Task: estimate the HSE06 on r2SCAN+rVV10 geometries result for a free-standing (010) slab of polar orthorhombic (Pca21) ZrO2 with 7 cation layers (polar axis along c, clean surfaces) (remark: not checked against measurements; the k-mesh can miss a band edge).
Answer: E_EA from the bulk CB edge on the high-vacuum-level side of the film 2.93 eV and E_vac − E_CBM(bulk) at the face with the lower vacuum level 2.81 eV

Task: estimate the r2SCAN+rVV10 result for a free-standing (001) film of 3 cation layers cut from polar orthorhombic (Pca21) HfO2 (polar axis c, 1×2 cell, with 1 × (O²⁻ added on the positive face and O²⁻ taken off on the negative face) per 52 Å² cell) (remark: not checked against measurements; it may have no barrier to the lower form; only metastable; the k-mesh can miss a band edge).
Answer: electron affinity from the bulk CBM at the positive polar surface 3.64 eV and χ (bulk CBM, P⁻ surface) 2.87 eV

Q: What does one-shot HSE06 on r2SCAN+rVV10 orbitals and geometries give for a free-standing (110) slab of polar orthorhombic (Pca21) Hf0.5Zr0.5O2 with 8 cation layers (c-axis polarization, plane-by-plane Hf/Zr alternation, top and bottom each with 1 × (2 F in place of one O) per 37 Å² cell) (remark: not checked against measurements; the k-mesh can miss a band edge)?
A: The E_vac − E_CBM(bulk) averaged over both faces is 3.24 eV.